Calculated properties

Mg<sub>4</sub>NiRh (I422, #97) was studied in r²SCAN, where its real part ε<sub>1</sub> of the complex permittivity for 633 nm light equals -4.0 and its imaginary part of the dielectric function at 633 nm equals 12. Within r²SCAN, SrMg<sub>2</sub>Au<sub>2</sub>Ga<sub>2</sub> (R-3m, #166) is found to have a real part ε<sub>1</sub> of the complex permittivity for 633 nm light of -4.7 and an imaginary part of the dielectric function at 633 nm of 8.2. Within r²SCAN, CeW<sub>2</sub>Si<sub>2</sub>C (P4/mmm, #123) is found to have a real part ε<sub>1</sub> of the complex permittivity for 633 nm light of 7.3 and an imaginary part of the dielectric function at 633 nm of 20. MgPd6Au5 (Immm) was studied in r²SCAN, where its real part ε<sub>1</sub> of the complex permittivity for 633 nm light equals -7.4 and its imaginary part of the dielectric function at 633 nm equals 17. Pt<sub>2</sub>TaAl (P4/mmm, #123) was studied in r²SCAN, where its real part ε<sub>1</sub> of the complex permittivity for 633 nm light equals -4.5 and its imaginary part of the dielectric function at 633 nm equals 13. Within r²SCAN, LaMg2 (P6/mmm) is found to have a real part ε<sub>1</sub> of the complex permittivity for 633 nm light of -13 and an imaginary part of the dielectric function at 633 nm of 19. Within r²SCAN+rVV10, Ca<sub>3</sub>In<sub>3</sub>SnBi<sub>2</sub> (P-62m, #189) is found to have a real part ε<sub>1</sub> of the complex permittivity for 633 nm light of 2.4 and an imaginary part of the dielectric function at 633 nm of 16. BaSrGaGe (Amm2, #38) was studied in r²SCAN, where its real part ε<sub>1</sub> of the complex permittivity for 633 nm light equals 8.1 and its imaginary part of the dielectric function at 633 nm equals 14. Within r²SCAN, Ba<sub>2</sub>SnSbO<sub>6</sub> (Fm-3m, #225) is found to have a real part ε<sub>1</sub> of the complex permittivity for 633 nm light of 0.32 and an imaginary part of the dielectric function at 633 nm of 0.66. Within r²SCAN, PdRhO3 (Cmmm) is found to have a real part ε<sub>1</sub> of the complex permittivity for 633 nm light of 11 and an imaginary part of the dielectric function at 633 nm of 8.0. Within r²SCAN, Y<sub>2</sub>Rh<sub>3</sub>Si (R-3m, #166) is found to have a real part ε<sub>1</sub> of the complex permittivity for 633 nm light of 0.08 and an imaginary part of the dielectric function at 633 nm of 23. SrCu<sub>12</sub> (I4/mmm, #139) was studied in r²SCAN, where its real part ε<sub>1</sub> of the complex permittivity for 633 nm light equals -10 and its imaginary part of the dielectric function at 633 nm equals 11.